First-principles data

r2SCAN gives InAgZr<sub>4</sub> (space group Cmmm, #65) a shortest Ag–In distance of 3.09 Å and a distance between nearest zirconium atoms of 3.09 Å. r²SCAN+rVV10 gives C<sub>2</sub>H<sub>8</sub>INS (space group P2<sub>1</sub>/c, #14) a shortest H–N distance of 1.03 Å, a shortest C–H distance of 1.09 Å, a shortest H–S distance of 1.36 Å and a shortest H–I distance of 2.52 Å. r2SCAN gives Ta<sub>3</sub>Ca<sub>2</sub>Na<sub>2</sub>O<sub>10</sub> (space group I4/mmm, #139) a shortest Ta–O distance of 1.84 Å, a shortest Na–O distance of 2.24 Å and a shortest Ca–O distance of 2.55 Å. r2SCAN gives Ba<sub>3</sub>Li<sub>4</sub>Si<sub>2</sub>N<sub>6</sub> (space group C2/m, #12) a shortest Si–N distance of 1.74 Å, a shortest Li–N distance of 2.05 Å and a shortest Ba–N distance of 2.72 Å. r2SCAN predicts that SnTi<sub>2</sub>Ca<sub>2</sub>O<sub>8</sub> (space group C2/m, #12) has a shortest Ti–O distance of 1.89 Å, a shortest Sn–O distance of 2.06 Å and a shortest Ca–O distance of 2.31 Å. r²SCAN+rVV10 predicts that LuTl<sub>2</sub>LiBr<sub>6</sub> (space group P2<sub>1</sub>/c, #14) has a shortest Li–Br distance of 2.71 Å, a shortest Lu–Br distance of 2.73 Å and a shortest Tl–Br distance of 3.31 Å. r²SCAN+rVV10 predicts that ordered PtTe<sub>1.5</sub>Se<sub>0.5</sub> (space group C2/m, #12) has a shortest Pt–Se distance of 2.58 Å and a shortest Pt–Te distance of 2.67 Å. r2SCAN predicts that NiLi<sub>6</sub>H<sub>8</sub> (space group Fm-3m, #225) has a shortest Ni–H distance of 1.69 Å and a shortest Li–H distance of 1.97 Å. r²SCAN+rVV10 gives Y<sub>8</sub>AsTe<sub>3</sub>S<sub>3</sub> (space group R-3m, #166) a shortest Y–S distance of 2.72 Å, a shortest Y–As distance of 2.83 Å and a shortest Y–Te distance of 3.07 Å. r2SCAN gives Zn<sub>4</sub>La<sub>3</sub>Ge<sub>4</sub> (space group Immm, #71) a shortest Zn–Ge distance of 2.44 Å, a shortest La–Zn distance of 3.23 Å and a shortest La–Ge distance of 3.26 Å. r2SCAN predicts that ordered Y<sub>3</sub>In<sub>0.25</sub>Ga<sub>1.75</sub> (space group I4/mcm, #140) has a distance between nearest gallium atoms of 2.83 Å, a shortest Y–Ga distance of 2.93 Å and a shortest Y–In distance of 3.28 Å. r2SCAN gives Sc3Zr2Sb3 (space group P63/mcm) a shortest Sc–Sb distance of 2.87 Å and a distance between nearest zirconium atoms of 2.92 Å. r2SCAN predicts that La4Rh2Ag (space group Cc) has a shortest La–Rh distance of 2.73 Å and a shortest La–Ag distance of 3.00 Å. r2SCAN predicts that Zn<sub>3</sub>Ni<sub>2</sub>Ti<sub>2</sub> (space group R-3m, #166) has a shortest Ni–Zn distance of 2.38 Å, a shortest Ti–Ni distance of 2.45 Å and a distance between nearest zinc atoms of 2.53 Å. r²SCAN+rVV10 predicts that Bi<sub>2</sub>La<sub>2</sub>Ca (space group P4/mbm, #127) has a shortest La–Bi distance of 3.28 Å and a shortest Ca–Bi distance of 3.29 Å. r2SCAN gives InPdNi<sub>2</sub>Sc<sub>4</sub> (space group R-3m, #166) a shortest Sc–Pd distance of 2.71 Å, a shortest Sc–Ni distance of 2.77 Å and a shortest Sc–In distance of 2.91 Å.